First-principles data

crystal & system & functional & remark & result \\
\hline
amorphous In-Ga oxide (In:Ga = 3:1) & O atom (bonded to 3 In; 3.05 Å from the defect) at an O vacancy (charge +2; the missing O was bonded to 3 In and 1 Ga; nearest metals In at 2.2 Å, Ga at 2.2 Å, In at 2.3 Å, In at 2.5 Å and In at 3.3 Å) & DFT-r2SCAN & such values missed their lab check; a learned potential made the glass; the structure isn't a minimum in HSE06 & ¹⁷O quadrupole coupling C_Q (eQV_zz/h) 4.10 MHz; electric-field-gradient (EFG) asymmetry η 0.83 \\
non-crystalline In–Ga–Zn oxide with [In]:[Ga]:[Zn] = 2:1:3 & O atom (neighbours Zn at 1.98 Å (which has 4 O), Ga at 2.05 Å (4 O), In at 2.12 Å (6 O), Zn at 2.13 Å (5 O); 2.41 Å from the defect) at interstitial H (charge -1; as H on metal; nearest metals Ga at 1.6 Å, In at 1.9 Å, Zn at 2.7 Å, Zn at 3.0 Å and Ga at 3.2 Å) & HSE06 on r2SCAN geometries & such values missed their lab check; a learned potential made the glass; usually not the lowest form at this charge & ¹⁷O quadrupole coupling C_Q (eQV_zz/h) 4.17 MHz; electric-field-gradient (EFG) asymmetry η 0.33 \\
non-crystalline In–Ga–Zn oxide with [In]:[Ga]:[Zn] = 1:4:1 & O atom (bonded to 3 Ga; 2.75 Å from the defect) at an O vacancy holding one H (charge -1; as H on metal; the missing O was bonded to 1 In and 2 Ga; nearest metals In at 1.8 Å, Ga at 1.8 Å, Ga at 2.4 Å, Ga at 3.2 Å and Ga at 3.3 Å) & LAK on r2SCAN geometries & such values missed their lab check; a learned potential made the glass; metals trap two of the electrons, and in HSE06 such forms are almost never as stable as charge +1 & ¹⁷O quadrupole coupling C_Q (eQV_zz/h) 4.76 MHz \\
amorphous Ga-Zn-O with Ga:Zn = 2:1 & O atom (bonded to 2 Ga and 1 Zn at 1.83 to 1.97 Å), pristine, quenched model 8 & DFT-r2SCAN & such values missed their lab check; a learned potential made the glass & ¹⁷O quadrupole coupling C_Q (eQV_zz/h) 5.43 MHz; electric-field-gradient (EFG) asymmetry η 0.69 \\
amorphous In-Ga-Zn oxide (In:Ga:Zn = 4:2:3) & O atom (bonded to 3 In and 1 Zn; 3.06 Å from the defect) at an O vacancy with one H 2.2 Å away (charge -1; as H on metal; the missing O was bonded to 2 In and 2 Ga; the metals nearest to the vacant site are In at 1.5 Å, Zn at 1.7 Å, In at 2.3 Å, Ga at 2.8 Å and Ga at 3.7 Å) & HSE06 on r2SCAN geometries & such values missed their lab check; a learned potential made the glass; metals trap two of the electrons, and in HSE06 such forms are almost never as stable as charge +1 & ¹⁷O quadrupole coupling C_Q (eQV_zz/h) 2.12 MHz \\
amorphous In-Ga-O with In:Ga = 2:1 & O atom (bonded to 2 In and 1 Ga; to 3 In and 1 Ga without the defect; 1.72 Å from the defect) at interstitial H (charge -1; as a hydroxyl; nearest metals Ga at 2.4 Å, In at 2.6 Å, Ga at 2.8 Å, In at 3.0 Å and In at 3.1 Å) & HSE06 on r2SCAN geometries & such values missed their lab check; a learned potential made the glass; metals trap two of the electrons, and in HSE06 such forms are almost never as stable as charge +1 & ¹⁷O quadrupole coupling C_Q (eQV_zz/h) 3.62 MHz \\
non-crystalline In–Ga–Zn oxide with [In]:[Ga]:[Zn] = 2:1:2 & O atom (bonded to 1 Ga and 3 Zn; 3.97 Å from the defect) at an O vacancy holding one H (charge +1; as H on metal; the missing O was bonded to 1 In and 3 Zn; nearest metals Zn at 1.9 Å, Zn at 2.3 Å, Zn at 2.5 Å, In at 2.8 Å and Zn at 3.8 Å) & DFT-r2SCAN & such values missed their lab check; a learned potential made the glass & ¹⁷O quadrupole coupling C_Q (eQV_zz/h) 1.66 MHz; electric-field-gradient (EFG) asymmetry η 0.64 \\
non-crystalline In–Ga–Zn oxide with [In]:[Ga]:[Zn] = 4:1:1 & O atom (bonded to 4 In; 2.88 Å from the defect) at an O vacancy (charge 0; the missing O was bonded to 2 In and 1 Ga; nearest metals Ga at 1.6 Å, In at 1.8 Å, In at 2.5 Å, In at 3.3 Å and In at 3.5 Å) & LAK on r2SCAN geometries & such values missed their lab check; a learned potential made the glass & ¹⁷O quadrupole coupling C_Q (eQV_zz/h) 1.33 MHz \\
non-crystalline In–Ga–Zn oxide with [In]:[Ga]:[Zn] = 10:1:1 & O atom (bonded to 4 In at 2.13 to 2.35 Å), pristine, quenched model 5 & HSE06 on r2SCAN geometries & such values missed their lab check; a learned potential made the glass; the sign means little, as η is near 1 & ¹⁷O quadrupole coupling C_Q (eQV_zz/h) -3.28 MHz \\
amorphous In-Zn-O with In:Zn = 1:2 & O atom (bonded to 2 In and 2 Zn at 1.96 to 2.25 Å), pristine, quenched model 5 & DFT-r2SCAN & such values missed their lab check; a learned potential made the glass & ¹⁷O quadrupole coupling C_Q (eQV_zz/h) -3.58 MHz; electric-field-gradient (EFG) asymmetry η 0.57 \\
amorphous Ga-Zn-O with Ga:Zn = 1:1 & O atom (bonded to 1 Ga and 3 Zn; 2.75 Å from the defect) at an O vacancy (charge +2; the missing O was bonded to 2 Ga and 1 Zn; nearest metals Zn at 1.6 Å, Ga at 2.2 Å, Ga at 2.6 Å, Zn at 3.2 Å and Ga at 3.3 Å) & HSE06 on r2SCAN geometries & such values missed their lab check; a learned potential made the glass; includes a lasting rearrangement of the glass & ¹⁷O quadrupole coupling C_Q (eQV_zz/h) 1.46 MHz \\
amorphous Ga2O3 & O atom (bonded to 3 Ga; 2.43 Å from the defect) at an O vacancy with one H 2.6 Å away (charge -1; as H on metal; the missing O was bonded to 4 Ga; the metals nearest to the vacant site are Ga at 1.5 Å, Ga at 1.8 Å, Ga at 2.3 Å, Ga at 2.3 Å and Ga at 3.3 Å) & HSE06 on r2SCAN geometries & such values missed their lab check; a learned potential made the glass; metals trap two of the electrons & ¹⁷O quadrupole coupling C_Q (eQV_zz/h) 4.51 MHz \\